First-principles data

We ran r²SCAN on Na3Ac2(BO3)3 (space group Amm2) and found that its energy above the hull (EAH) is 6 meV/atom, its E_coh is 6.06 eV per atom, its volumetric mass density is 5.07 g/cm^3 and its formation enthalpy with spin-orbit coupling is -2.854 eV per atom.
We ran r²SCAN on arsenopyrite-type RuSbS and found that its energy above the hull (EAH) is 0.0 meV/atom, its E_coh is 4.47 eV per atom, its volumetric mass density is 7.63 g/cm^3 and its formation enthalpy with spin-orbit coupling is -0.532 eV per atom. Measurements on it find a density of 7.76 g/cm³ (arsenopyrite type, 298 K, X-ray density).